First-principles data

Task: estimate the DFT-r2SCAN result for tetragonal YMg2Al5 (space group I4/mmm).
Answer: absorptive part of the interband relative permittivity at 0.5 eV 95, absorptive part of the interband relative permittivity at 0.75 eV 72, absorptive part of the interband relative permittivity at 1 eV 54, absorptive part of the interband relative permittivity at 1.25 eV 44, absorptive part of the interband relative permittivity at 1.5 eV 34 and absorptive part of the interband relative permittivity at 2 eV 32

Task: estimate the DFT-r2SCAN result for La6PdAu (space group I4/mmm).
Answer: absorptive part of the interband relative permittivity at 3 eV 8.8 and absorptive part of the interband relative permittivity at 5 eV 5.2

Q: What does DFT-r2SCAN give for rhombohedral LaMgPd4Zn2 (space group R-3m)?
A: The absorptive part of the interband relative permittivity at 0.5 eV is 93, the absorptive part of the interband relative permittivity at 0.75 eV is 71, the absorptive part of the interband relative permittivity at 1 eV is 40, the absorptive part of the interband relative permittivity at 1.25 eV is 22, the absorptive part of the interband relative permittivity at 1.5 eV is 19 and the absorptive part of the interband relative permittivity at 2 eV is 11.

Task: estimate the DFT-r2SCAN result for monoclinic Zr2Rh4In3 (space group C2/m).
Answer: absorptive part of the interband relative permittivity at 0.5 eV 31, absorptive part of the interband relative permittivity at 0.75 eV 27, absorptive part of the interband relative permittivity at 1 eV 24, absorptive part of the interband relative permittivity at 1.25 eV 22, absorptive part of the interband relative permittivity at 1.5 eV 23 and absorptive part of the interband relative permittivity at 2 eV 21

Q: What does DFT-r2SCAN give for La2TiIr3Ge4 (space group P-4m2)?
A: The absorptive part of the interband relative permittivity at 0.5 eV is 54, the absorptive part of the interband relative permittivity at 0.75 eV is 35, the absorptive part of the interband relative permittivity at 1 eV is 25, the absorptive part of the interband relative permittivity at 1.25 eV is 21, the absorptive part of the interband relative permittivity at 1.5 eV is 25 and the absorptive part of the interband relative permittivity at 2 eV is 15.

Q: What does r2SCAN+rVV10 give for distorted 1T-NbTe2?
A: The absorptive part of the interband relative permittivity at 0.5 eV is 34, the absorptive part of the interband relative permittivity at 0.75 eV is 25, the absorptive part of the interband relative permittivity at 1 eV is 19, the absorptive part of the interband relative permittivity at 1.25 eV is 14, the absorptive part of the interband relative permittivity at 1.5 eV is 14 and the absorptive part of the interband relative permittivity at 2 eV is 12.

Task: estimate the DFT-r2SCAN result for hexagonal LaRh6Ge3As (space group P-6m2).
Answer: absorptive part of the interband relative permittivity at 0.5 eV 36, absorptive part of the interband relative permittivity at 0.75 eV 36, absorptive part of the interband relative permittivity at 1 eV 27, absorptive part of the interband relative permittivity at 1.25 eV 19, absorptive part of the interband relative permittivity at 1.5 eV 26 and absorptive part of the interband relative permittivity at 2 eV 22

Task: estimate the DFT-r2SCAN result for Ti2WAu (space group P4/mmm).
Answer: absorptive part of the interband relative permittivity at 0.5 eV 53, absorptive part of the interband relative permittivity at 0.75 eV 31, absorptive part of the interband relative permittivity at 1 eV 28, absorptive part of the interband relative permittivity at 1.25 eV 25, absorptive part of the interband relative permittivity at 1.5 eV 23 and absorptive part of the interband relative permittivity at 2 eV 28

Task: estimate the r2SCAN+rVV10 result for monoclinic La6Ge2PTe3 (space group C2/m).
Answer: absorptive part of the interband relative permittivity at 3 eV 9.0 and absorptive part of the interband relative permittivity at 5 eV 8.9

Task: estimate the DFT-r2SCAN result for monoclinic Ti4AgSi4 (space group C2/m).
Answer: absorptive part of the interband relative permittivity at 3 eV 12 and absorptive part of the interband relative permittivity at 5 eV 12

Q: What does r2SCAN+rVV10 give for monoclinic NiV2Se6 (space group C2/m)?
A: The absorptive part of the interband relative permittivity at 0.5 eV is 8.1, the absorptive part of the interband relative permittivity at 0.75 eV is 14, the absorptive part of the interband relative permittivity at 1 eV is 14, the absorptive part of the interband relative permittivity at 1.25 eV is 14, the absorptive part of the interband relative permittivity at 1.5 eV is 13 and the absorptive part of the interband relative permittivity at 2 eV is 13.

Task: estimate the DFT-r2SCAN result for rhombohedral Y2NiIr3 (space group R-3m).
Answer: absorptive part of the interband relative permittivity at 3 eV 15 and absorptive part of the interband relative permittivity at 5 eV 7.9

Task: estimate the DFT-r2SCAN result for BaGa2Al2 (space group I4/mmm).
Answer: absorptive part of the interband relative permittivity at 0.5 eV 47, absorptive part of the interband relative permittivity at 0.75 eV 25, absorptive part of the interband relative permittivity at 1 eV 22, absorptive part of the interband relative permittivity at 1.25 eV 21, absorptive part of the interband relative permittivity at 1.5 eV 27 and absorptive part of the interband relative permittivity at 2 eV 26

Task: estimate the DFT-r2SCAN result for Mg2Ir3PdSn4 (space group P-4m2).
Answer: absorptive part of the interband relative permittivity at 3 eV 9.3 and absorptive part of the interband relative permittivity at 5 eV 6.8

Q: What does r2SCAN+rVV10 give for tetragonal Sr2CoN (space group P4/mmm)?
A: The absorptive part of the interband relative permittivity at 3 eV is 4.9 and the absorptive part of the interband relative permittivity at 5 eV is 3.1.

Task: estimate the DFT-r2SCAN result for HfBeSi (space group P63/mmc).
Answer: absorptive part of the interband relative permittivity at 0.5 eV 63, absorptive part of the interband relative permittivity at 0.75 eV 43, absorptive part of the interband relative permittivity at 1 eV 32, absorptive part of the interband relative permittivity at 1.25 eV 26, absorptive part of the interband relative permittivity at 1.5 eV 23 and absorptive part of the interband relative permittivity at 2 eV 20